{"formula": "Ca-Pd-Cd compound CaPdCd", "sg": "Pnma, no. 62", "case": "neutral Ca vacancy, 24-atom host supercell", "xc": "GGA-PBEsol", "N(E) within ~0.4 eV of E_F [states/eV per atom]": 0.400}
{"formula": "Heusler GaNi2Nb", "sg": "Fm-3m, no. 225", "case": "Hf incorporated on the Nb sublattice, sublattice concentration 1/8", "xc": "PET-OMat-S (machine-learned potential)", "ΔE_sub [eV]": -0.92}
{"formula": "tantalum vanadium tin sulfide (TaV2SnS8)", "sg": "P2/m, no. 10", "case": "Al incorporated on the vanadium sublattice (site 2 of 2), sublattice concentration 1/4", "xc": "r2SCAN+D3(BJ)", "N(E) within ~0.4 eV of E_F [states/eV per atom]": 0.305, "spin polarization P close to the Fermi level [%]": 75.20, "total magnetization of the cell [Bohr magnetons]": 3.977, "largest atomic spin magnetic moment [Bohr magnetons]": 1.585}
{"formula": "scandium copper tin sulfide (ScCuSnS3)", "sg": "Cmc2_1, no. 36", "xc": "HSE", "calculated maximum gap around the Fermi energy [eV]": 1.968, "calculated E_gap (HOMO-LUMO) [eV]": 1.968}
{"formula": "Ru-Co-Ni compound RuCo2Ni2", "sg": "C2/m, no. 12", "case": "(100) surface, t_film = 10.8 Å", "xc": "GGA-PBEsol", "mean nearest-neighbour (NN) spacing [Å]": 2.425, "separation of the film's two opposite outermost atomic planes [Å]": 9.800, "separation of the closest pair of atoms [Å]": 2.376}
{"formula": "LaZn4", "sg": "Cmcm", "case": "neutral Zn vacancy (site 3 of 3), 30-atom cell", "xc": "GGA-PBEsol", "N(E) within ~0.4 eV of E_F [states/eV per atom]": 0.650}
{"formula": "InTeS", "sg": "P2_1/c, no. 14", "xc": "r2SCAN+D4", "remark": "doubtful: it includes the strain energy of another functional's geometry", "formation energy from the elements [eV per atom]": -0.52}
{"formula": "Fe-Ni-Ga compound Fe3NiGa12", "sg": "Amm2, no. 38", "xc": "HSE", "remark": "doubtful: it includes the strain energy of another functional's geometry", "formation energy from the elements [eV per atom]": -0.05}
{"formula": "BaZnGe", "case": "(11-20) film, about 9 Å thick", "xc": "optB88-vdW", "electron affinity χ [eV]": 2.55}
{"formula": "ordered MoP1.5As0.5", "sg": "Cm, no. 8", "case": "neutral antisite As on the P sublattice (next to 1 As and 4 Mo), relative to the pure elements, supercell of 36 atoms", "xc": "GGA-PBEsol", "formation energy [eV]": 0.85}
{"formula": "Ta-Au compound Ta5Au", "sg": "Cmmm, no. 65", "xc": "MS-PBEl", "calculated bandgap energy [eV]": 0.00}
{"formula": "NbSe2 (niobium diselenide)", "sg": "P6_3/mmc, no. 194", "case": "Cu incorporated on the Nb sublattice (site 2 of 2), sublattice concentration 1/12", "xc": "optB88-vdW", "N(E) within ~0.4 eV of E_F [states/eV per atom]": 0.669}
{"formula": "Na4LiI5", "sg": "Immm", "case": "(100) surface, 4.4 Å film", "xc": "optB88-vdW", "electron affinity χ [eV]": 1.89}
{"formula": "zinc nitride (ZnN6)", "sg": "C2, no. 5", "case": "neutral N vacancy (site 8 of 8), 42-atom host supercell", "xc": "GGA-PBEsol", "remark": "doubtful", "calculated maximum gap around the Fermi energy [eV]": 1.738}
{"formula": "Ir2LaB2N", "sg": "I4/mmm, no. 139", "case": "Rh incorporated on the Ir sublattice, sublattice concentration 1/10", "xc": "r²SCAN", "unit cell dimension a [Å]": 3.896, "unit-cell parameter c [Å]": 10.10, "mean dopant–neighbour distance over the 4 closest atoms [Å]": 2.227, "ΔV/V (per-atom volumes) [%]": -0.173}
{"formula": "Y-Cu-Al compound Y2CuAl3", "sg": "P6_3/mmc, no. 194", "xc": "GGA-PBEsol", "stiffness matrix element C33 [GPa]": 164.3, "stiffness matrix element C44 [GPa]": 52.38, "polycrystalline Poisson's ratio ν (Hill average)": 0.222, "isotropic aggregate V_P [km/s]": 5.896, "shear sound speed (polycrystalline) [km/s]": 3.525, "θ_D^el [K]": 436.7}